L12 Pd3Sn (space group Pm-3m, cubic), uniaxial strain ε = +1% along [111] by PBEsol → computed band-gap energy 0.0 eV
Cd3HgTe4 (space group P-43m), at 2 GPa by PBEsol → computed band-gap energy 0.4 eV [observed: Cd0.75Hg0.25Te (alloy, F-43m): optical gap = 1.03 eV (film, electrodeposited, annealed at 300 C, optical absorption)]
monoclinic WVGeSi3 (space group Cm, monoclinic) by optB88-vdW → computed band-gap energy 0.0 eV
trigonal ordered In0.75Ga0.25Se (space group P3m1, trigonal), +2% biaxial (0001) strain at constant perpendicular cell length by PBEsol+D3(BJ) (remark: doubtful: the gap is so narrow that the bands may be crossed or inverted) → computed band-gap energy 0.1 eV
β-manganese dioxide (space group P42/mnm, tetragonal), -1% equibiaxial strain in (100) by PBEsol → computed band-gap energy 0.0 eV [observed: unstrained MnO2 (β, P42/mnm): band gap = 0.26 eV]
trigonal In3Ga2AlSb6 (space group P3m1, trigonal), P3m1 atomic arrangement with 0% mixed pairs by HSEsol (remark: doubtful: the step to a band edge, which was taken from another method's bands, may not hold here) → computed band-gap energy 0.4 eV
trigonal PtOTe (space group P3m1, trigonal) by LDA (VWN) → computed band-gap energy 0.0 eV
rhombohedral Bi3Sb2Te5 (space group R-3m, rhombohedral), pressurized to 3 GPa by PBEsol → computed band-gap energy 0.0 eV
pyrite-type tin dioxide (space group Pa-3, cubic) by HSE06 → computed band-gap energy 2.0 eV [observed: SnO2 (P42/mnm): band gap = 3.5 eV (n-type electrode)]
TiO2(B) (space group C2/m), +3.6% uniaxial strain along [001], other dimensions held by PBE → computed band-gap energy 2.6 eV [observed: TiO2 (TiO2 (B), C2/m): band gap = 3.0 eV (n-type)]
rhombohedral Ge7C5 (space group R3, rhombohedral) by HSE06@PBE → computed band-gap energy 1.2 eV
trigonal AgPd6AuSn4 (space group P-3m1, trigonal) by r2SCAN → computed band-gap energy 0.0 eV